Crystal  Space group  System  Method  Result
hexagonal Ru$_2$BC  P$\bar{6}$m2  1 + 1 superlattice  r²SCAN  V/N 9.9 Å³ per atom
tetragonal TaMo$_3$  P4/mmm  -  GGA-PBEsol  density of electronic states g(E) within roughly 0.4 eV on either side of the Fermi level 0.518 states/eV per atom
MgZrCo2Ni2  P-4m2  2 + 2 superlattice  PET-OMat-S (machine-learned potential)  heat of formation -0.32 eV/atom
tetragonal Cr$_4$Mn$_6$AlIn  P4/mmm  1 + 1 superlattice  M06-SX  density of electronic states g(E) within roughly 0.4 eV on either side of the Fermi level 0.204 states/eV per atom
monoclinic HfTiWAl$_2$Ga  P2/m  2 + 2 superlattice  PET-OMat-S (machine-learned potential)  bulk modulus B 140 GPa
trigonal LuScCu$_2$Si$_2$  P$\bar{3}$m1  1 + 1 superlattice  rSCAN  calculated energy band gap 0.00 eV
rhombohedral ordered Sr$_{0.5}$Ca$_{0.5}$O  R$\bar{3}$m  1 + 1 superlattice  GGA-PBEsol  orientationally averaged electronic relative permittivity ε$_r$,∞ 3.894; static refractive index n(0) averaged over directions 1.973; optical birefringence (extraordinary minus ordinary) 0.002
orthorhombic Cu$_4$SnGeS$_2$Te$_4$  Pmm2  1 + 1 superlattice  r²SCAN  density 5.720 g/cm3; mean nearest-neighbor separation 2.406 angstrom; a 4.213 angstrom; b-axis lattice constant 12.42 angstrom; c-axis lattice parameter 5.661 angstrom; mean bond length at the Ge site for 4-fold coordination 2.535 angstrom